Formula & Symmetry & System & Theory & Remark & Result \\
\hline
L21 Ru$_{2}$NbAl & - & relaxed using the r2SCAN functional & r2SCAN+SOC + Boltzmann transport with a constant mean free path & the same calculation in r2SCAN missed its lab check; its Fermi surface is small, so slight doping could change this greatly; it has a gap, or nearly one, in some functional, so may be no metal & low-field ordinary Hall constant at 295 K (positive if hole-like) -19.9 ×10⁻¹⁰ m³/C \\
Hf$_{3}$Nb$_{2}$Ga$_{3}$ & P6$_{3}$/mcm & relaxed using the r2SCAN functional & r2SCAN + Boltzmann transport with a constant mean free path & this method missed its lab check; a component's sign depends on the scattering that is assumed & 295 K ordinary Hall coeff. (low field, B along a, − for electrons, + for holes) -8.92 ×10⁻¹⁰ m³/C; low-field ordinary Hall coefficient R$_{H}$ at 295 K for B ∥ c -5.49 ×10⁻¹⁰ m³/C; 295 K ordinary Hall coeff. (low field, avg. over directions, − for electrons, + for holes) -7.78 ×10⁻¹⁰ m³/C \\
SrGa2 & P6/mmm & r2SCAN structure & LAK + Boltzmann transport with a constant mean free path & the same calculation in r2SCAN missed its lab check; the mean Hall coefficient's sign depends on the scattering that is assumed; so anisotropic that a polycrystal's value can lie far from the mean & 295 K ordinary Hall coeff. (low field, B along a, − for electrons, + for holes) -4.87 ×10⁻¹⁰ m³/C; low-field ordinary Hall coefficient R$_{H}$ at 295 K for B ∥ c 10.4 ×10⁻¹⁰ m³/C; 295 K ordinary Hall coeff. (low field, avg. over directions, − for electrons, + for holes) 0.213 ×10⁻¹⁰ m³/C \\
LaNi & Cmcm & r2SCAN structure, axes a < c < b & LAK + Boltzmann transport with a constant relaxation time & the same calculation in r2SCAN missed its lab check on Hall coefficients for a constant mean free path; so anisotropic that a polycrystal's value can lie far from the mean & 295 K ordinary Hall coeff. (low field, B along a, − for electrons, + for holes) -2.13 ×10⁻¹⁰ m³/C; normal Hall coefficient at 295 K (low field along b, negative for n-type conduction) 0.018 ×10⁻¹⁰ m³/C; low-field ordinary Hall coefficient R$_{H}$ at 295 K for B ∥ c -1.07 ×10⁻¹⁰ m³/C; 295 K ordinary Hall coeff. (low field, avg. over directions, − for electrons, + for holes) -1.06 ×10⁻¹⁰ m³/C \\
W$_{3}$Ni$_{2}$N & P4$_{1}$32 & relaxed using the r2SCAN functional & PBEsol + Boltzmann transport with a constant mean free path & the same calculation in r2SCAN missed its lab check & low-field ordinary Hall constant at 295 K (positive if hole-like) 1.73 ×10⁻¹⁰ m³/C \\
Ir$_{3}$Si & I4/mcm & relaxed using the r2SCAN functional & LAK + Boltzmann transport with a constant mean free path & the same calculation in r2SCAN missed its lab check; the mean Hall coefficient's sign depends on the scattering that is assumed & 295 K ordinary Hall coeff. (low field, B along a, − for electrons, + for holes) 1.74 ×10⁻¹⁰ m³/C; low-field ordinary Hall coefficient R$_{H}$ at 295 K for B ∥ c 3.75 ×10⁻¹⁰ m³/C; 295 K ordinary Hall coeff. (low field, avg. over directions, − for electrons, + for holes) 2.41 ×10⁻¹⁰ m³/C \\
YNiC$_{2}$ & Amm2 & relaxed using the r2SCAN functional, a the shortest axis and c the longest & r2SCAN + Boltzmann transport with a constant mean free path & this method missed its lab check; the lattice has imaginary phonons at 295 K in one or more functionals; a component's sign depends on the scattering that is assumed; so anisotropic that a polycrystal's value can lie far from the mean & 295 K ordinary Hall coeff. (low field, B along a, − for electrons, + for holes) 18.1 ×10⁻¹⁰ m³/C; normal Hall coefficient at 295 K (low field along b, negative for n-type conduction) -2.28 ×10⁻¹⁰ m³/C; low-field ordinary Hall coefficient R$_{H}$ at 295 K for B ∥ c -0.993 ×10⁻¹⁰ m³/C; 295 K ordinary Hall coeff. (low field, avg. over directions, − for electrons, + for holes) 4.96 ×10⁻¹⁰ m³/C \\
PtSn4-type IrSn$_{4}$ & - & r2SCAN-relaxed structure, c < a < b & r2SCAN + Boltzmann transport with a constant mean free path & this method missed its lab check & 295 K ordinary Hall coeff. (low field, B along a, − for electrons, + for holes) 5.47 ×10⁻¹⁰ m³/C; normal Hall coefficient at 295 K (low field along b, negative for n-type conduction) 5.37 ×10⁻¹⁰ m³/C; low-field ordinary Hall coefficient R$_{H}$ at 295 K for B ∥ c 5.04 ×10⁻¹⁰ m³/C; 295 K ordinary Hall coeff. (low field, avg. over directions, − for electrons, + for holes) 5.29 ×10⁻¹⁰ m³/C \\
LaPtGa & Pnma & structure optimized with r2SCAN, axes chosen so that c > a > b & r2SCAN + Boltzmann transport with a constant relaxation time & this method missed its lab check on Hall coefficients for a constant mean free path; the mean Hall coefficient's sign depends on the scattering that is assumed & 295 K ordinary Hall coeff. (low field, B along a, − for electrons, + for holes) 3.77 ×10⁻¹⁰ m³/C; normal Hall coefficient at 295 K (low field along b, negative for n-type conduction) -2.36 ×10⁻¹⁰ m³/C; low-field ordinary Hall coefficient R$_{H}$ at 295 K for B ∥ c 3.26 ×10⁻¹⁰ m³/C; 295 K ordinary Hall coeff. (low field, avg. over directions, − for electrons, + for holes) 1.55 ×10⁻¹⁰ m³/C \\
Ni$_{3}$CdN & Pm$\bar{3}$m & relaxed using the r2SCAN functional & LAK + Boltzmann transport with a constant relaxation time & the same calculation in r2SCAN missed its lab check on Hall coefficients for a constant mean free path; the mean Hall coefficient's sign depends on the scattering that is assumed & low-field ordinary Hall constant at 295 K (positive if hole-like) -0.820 ×10⁻¹⁰ m³/C \\
LaPtSi$_{2}$ & Cmcm & r2SCAN-relaxed structure, c < a < b & LAK + Boltzmann transport with a constant relaxation time & the same calculation in r2SCAN missed its lab check on Hall coefficients for a constant mean free path; so anisotropic that a polycrystal's value can lie far from the mean & 295 K ordinary Hall coeff. (low field, B along a, − for electrons, + for holes) 3.05 ×10⁻¹⁰ m³/C; normal Hall coefficient at 295 K (low field along b, negative for n-type conduction) 1.22 ×10⁻¹⁰ m³/C; low-field ordinary Hall coefficient R$_{H}$ at 295 K for B ∥ c 3.22 ×10⁻¹⁰ m³/C; 295 K ordinary Hall coeff. (low field, avg. over directions, − for electrons, + for holes) 2.49 ×10⁻¹⁰ m³/C \\
Pt5InAs & P4/mmm & r2SCAN structure & HSE06 + Boltzmann transport with a constant mean free path & the same calculation in r2SCAN missed its lab check; a component's sign depends on the scattering that is assumed & 295 K ordinary Hall coeff. (low field, B along a, − for electrons, + for holes) -0.692 ×10⁻¹⁰ m³/C; low-field ordinary Hall coefficient R$_{H}$ at 295 K for B ∥ c -4.42 ×10⁻¹⁰ m³/C; 295 K ordinary Hall coeff. (low field, avg. over directions, − for electrons, + for holes) -1.94 ×10⁻¹⁰ m³/C \\
LaAg$_{2}$ & Imma & relaxed using the r2SCAN functional, a the shortest axis and c the longest & r2SCAN+SOC + Boltzmann transport with a constant relaxation time & the same calculation in r2SCAN missed its lab check on Hall coefficients for a constant mean free path; a component's sign depends on the scattering that is assumed & 295 K ordinary Hall coeff. (low field, B along a, − for electrons, + for holes) -2.53 ×10⁻¹⁰ m³/C; normal Hall coefficient at 295 K (low field along b, negative for n-type conduction) -0.334 ×10⁻¹⁰ m³/C; low-field ordinary Hall coefficient R$_{H}$ at 295 K for B ∥ c 0.361 ×10⁻¹⁰ m³/C; 295 K ordinary Hall coeff. (low field, avg. over directions, − for electrons, + for holes) -0.834 ×10⁻¹⁰ m³/C \\
Ta$_{2}$Be$_{17}$ & R$\bar{3}$m & relaxed using the r2SCAN functional & HSE06 + Boltzmann transport with a constant relaxation time & the same calculation in r2SCAN missed its lab check on Hall coefficients for a constant mean free path & 295 K ordinary Hall coeff. (low field, B along a, − for electrons, + for holes) 4.93 ×10⁻¹⁰ m³/C; low-field ordinary Hall coefficient R$_{H}$ at 295 K for B ∥ c 1.02 ×10⁻¹⁰ m³/C; 295 K ordinary Hall coeff. (low field, avg. over directions, − for electrons, + for holes) 3.63 ×10⁻¹⁰ m³/C \\
CaPd$_{2}$Al$_{3}$ & P6/mmm & relaxed using the r2SCAN functional & PBEsol + Boltzmann transport with a constant relaxation time & the same calculation in r2SCAN missed its lab check on Hall coefficients for a constant mean free path; a component's sign depends on the scattering that is assumed & 295 K ordinary Hall coeff. (low field, B along a, − for electrons, + for holes) -0.060 ×10⁻¹⁰ m³/C; low-field ordinary Hall coefficient R$_{H}$ at 295 K for B ∥ c -1.44 ×10⁻¹⁰ m³/C; 295 K ordinary Hall coeff. (low field, avg. over directions, − for electrons, + for holes) -0.520 ×10⁻¹⁰ m³/C \\
Sc$_{4}$Ru$_{7}$Ge$_{6}$ & Im$\bar{3}$m & relaxed using the r2SCAN functional & r2SCAN+SOC + Boltzmann transport with a constant mean free path & the same calculation in r2SCAN missed its lab check; the mean Hall coefficient's sign depends on the scattering that is assumed & low-field ordinary Hall constant at 295 K (positive if hole-like) 1.17 ×10⁻¹⁰ m³/C \\
LaPdIn$_{2}$ & Cmcm & r²SCAN meta-GGA geometry, axes labelled b, c, a from longest to shortest & PBEsol + Boltzmann transport with a constant mean free path & the same calculation in r2SCAN missed its lab check; a component's sign depends on the scattering that is assumed & 295 K ordinary Hall coeff. (low field, B along a, − for electrons, + for holes) 0.472 ×10⁻¹⁰ m³/C; normal Hall coefficient at 295 K (low field along b, negative for n-type conduction) 3.52 ×10⁻¹⁰ m³/C; low-field ordinary Hall coefficient R$_{H}$ at 295 K for B ∥ c -0.340 ×10⁻¹⁰ m³/C; 295 K ordinary Hall coeff. (low field, avg. over directions, − for electrons, + for holes) 1.22 ×10⁻¹⁰ m³/C \\
CaZn$_{11}$ & I4$_{1}$/amd & relaxed using the r2SCAN functional & HSE06 + Boltzmann transport with a constant relaxation time & the same calculation in r2SCAN missed its lab check on Hall coefficients for a constant mean free path; the mean Hall coefficient's sign depends on the scattering that is assumed & 295 K ordinary Hall coeff. (low field, B along a, − for electrons, + for holes) -2.99 ×10⁻¹⁰ m³/C; low-field ordinary Hall coefficient R$_{H}$ at 295 K for B ∥ c 0.101 ×10⁻¹⁰ m³/C; 295 K ordinary Hall coeff. (low field, avg. over directions, − for electrons, + for holes) -1.96 ×10⁻¹⁰ m³/C \\
zirconium tin carbide MAX phase & - & relaxed using the r2SCAN functional & r2SCAN+SOC + Boltzmann transport with a constant relaxation time & the same calculation in r2SCAN missed its lab check on Hall coefficients for a constant mean free path; a component's sign depends on the scattering that is assumed & 295 K ordinary Hall coeff. (low field, B along a, − for electrons, + for holes) -4.17 ×10⁻¹⁰ m³/C; low-field ordinary Hall coefficient R$_{H}$ at 295 K for B ∥ c -1.09 ×10⁻¹⁰ m³/C; 295 K ordinary Hall coeff. (low field, avg. over directions, − for electrons, + for holes) -3.14 ×10⁻¹⁰ m³/C \\
SrPt$_{3}$Al$_{2}$ & P6/mmm & relaxed using the r2SCAN functional & LAK + Boltzmann transport with a constant mean free path & the same calculation in r2SCAN missed its lab check; so anisotropic that a polycrystal's value can lie far from the mean & 295 K ordinary Hall coeff. (low field, B along a, − for electrons, + for holes) 4.42 ×10⁻¹⁰ m³/C; low-field ordinary Hall coefficient R$_{H}$ at 295 K for B ∥ c -9.21 ×10⁻¹⁰ m³/C; 295 K ordinary Hall coeff. (low field, avg. over directions, − for electrons, + for holes) -0.125 ×10⁻¹⁰ m³/C \\
BaCu$_{6}$As$_{2}$ & P4/mmm & relaxed using the r2SCAN functional & PBEsol + Boltzmann transport with a constant mean free path & the same calculation in r2SCAN missed its lab check & 295 K ordinary Hall coeff. (low field, B along a, − for electrons, + for holes) 4.98 ×10⁻¹⁰ m³/C; low-field ordinary Hall coefficient R$_{H}$ at 295 K for B ∥ c -1.64 ×10⁻¹⁰ m³/C; 295 K ordinary Hall coeff. (low field, avg. over directions, − for electrons, + for holes) 2.77 ×10⁻¹⁰ m³/C \\
C15 ScIr2 & Fd-3m & r2SCAN structure & LAK + Boltzmann transport with a constant relaxation time & the same calculation in r2SCAN missed its lab check on Hall coefficients for a constant mean free path; the lattice has imaginary phonons at 295 K in one or more functionals; the mean Hall coefficient's sign depends on the scattering that is assumed & low-field ordinary Hall constant at 295 K (positive if hole-like) -6.72 ×10⁻¹⁰ m³/C \\
LaZn4 & Cmcm & r2SCAN structure, axes c < a < b & r2SCAN+SOC + Boltzmann transport with a constant relaxation time & the same calculation in r2SCAN missed its lab check on Hall coefficients for a constant mean free path & 295 K ordinary Hall coeff. (low field, B along a, − for electrons, + for holes) 3.03 ×10⁻¹⁰ m³/C; normal Hall coefficient at 295 K (low field along b, negative for n-type conduction) -3.10 ×10⁻¹⁰ m³/C; low-field ordinary Hall coefficient R$_{H}$ at 295 K for B ∥ c -2.00 ×10⁻¹⁰ m³/C; 295 K ordinary Hall coeff. (low field, avg. over directions, − for electrons, + for holes) -0.689 ×10⁻¹⁰ m³/C \\
TlCu6S4 & I4/mmm & r2SCAN structure & LAK + Boltzmann transport with a constant relaxation time & the same calculation in r2SCAN missed its lab check on Hall coefficients for a constant mean free path; so anisotropic that a polycrystal's value can lie far from the mean & 295 K ordinary Hall coeff. (low field, B along a, − for electrons, + for holes) 2.72 ×10⁻¹⁰ m³/C; low-field ordinary Hall coefficient R$_{H}$ at 295 K for B ∥ c 5.04 ×10⁻¹⁰ m³/C; 295 K ordinary Hall coeff. (low field, avg. over directions, − for electrons, + for holes) 3.49 ×10⁻¹⁰ m³/C \\